{"compound": "nickel tin arsenide Ni₄SnAs₃", "space_group": "Imm2", "method": "r2SCAN meta-GGA", "shear elastic modulus [GPa]": 56, "Young's modulus [GPa]": 149}
{"compound": "calcium palladium germanide Ca₃Pd₄Ge₄", "space_group": "Immm", "method": "r2SCAN meta-GGA", "E_f [eV atom⁻¹]": -0.78}
{"compound": "barium copper oxide BaCuO₂", "space_group": "Cmcm", "system": "(010) surface plane", "method": "r2SCAN meta-GGA", "ionization energy [eV]": 2.55}
{"compound": "strontium iridium carbide Sr₄Ir₃C₅", "space_group": "C2/m", "method": "r2SCAN, for the best-conducting or the mean polarisation", "energy of the lowest-lying plasmon mode for the most conducting or the mean polarization [eV]": 1.51}
{"compound": "Zr-Au compound ZrAu", "space_group": "Cmcm", "system": "(010) surface plane", "method": "r2SCAN+rVV10", "work function φ [eV]": 3.54}
{"compound": "rubidium zinc arsenide Rb₂Zn₅As₄", "space_group": "Cmcm", "system": "(100) surface plane", "method": "r2SCAN meta-GGA", "ionization energy [eV]": 2.67}
{"compound": "aluminum zirconium nitride AlZr₄N₃", "space_group": "P6₃/mmc", "method": "r2SCAN meta-GGA", "cell volume per atom [Å^3/atom]": 14.2}
{"compound": "Na-In-Ga compound NaIn₂Ga", "space_group": "Pnma", "method": "r2SCAN+rVV10", "density ρ [g/cm³]": 5.66, "energy relative to competing phases [meV per atom]": 21, "E_coh [eV atom⁻¹]": 2.53, "DOS at EF [per eV per atom]": 0.33}
{"compound": "In₄Te₃S", "space_group": "P6₃mc", "method": "r2SCAN+rVV10", "bulk modulus K [GPa]": 25}
{"compound": "Nb-Tc-Be compound NbTcBe₄", "space_group": "P6₃mc", "system": "spin-orbit: if heavy", "method": "r2SCAN meta-GGA", "r2SCAN electron-phonon resistivity at room temperature in the lowest-resistivity direction, including any SOC correction [μΩ·cm]": 52.33, "ratio of worst-direction to best-direction resistivity in r2SCAN, after any SOC correction": 1.06, "ρph(77 K) from Ziman's formula (r2SCAN, with any SOC correction) [μΩ·cm]": 3.52, "r2SCAN phonon-limited temperature coefficient of resistivity α at room temperature with any correction for spin-orbit coupling [% per K]": 0.478, "τ_Drude(300 K) [fs]": 17.87, "plasma energy ħω_p (r2SCAN) [eV]": 2.26}
{"compound": "Li2InAlTe4", "space_group": "I-4", "method": "Boltzmann equation in r2SCAN+rVV10", "r2SCAN BTE coherent share of κ_lat at room temperature [%]": 1.22, "ratio of largest to smallest principal lattice thermal conductivity at room temperature from the phonon Boltzmann equation at the r²SCAN level": 1.34, "300 K lattice thermal conductivity (LTC) in the lowest-κ direction from r2SCAN Boltzmann transport calculations [W/m-K]": 3.98, "⟨Γ/ω⟩ (phonon BTE, r2SCAN, 300 K) [%]": 1.18, "mean κ_lat at room temperature obtained by solving the phonon Boltzmann equation with r2SCAN force constants [W/m-K]": 4.43}
{"compound": "Hf3Rh", "space_group": "I-42m", "method": "DFT (PBEsol)", "cell volume per atom [Å^3/atom]": 19.4}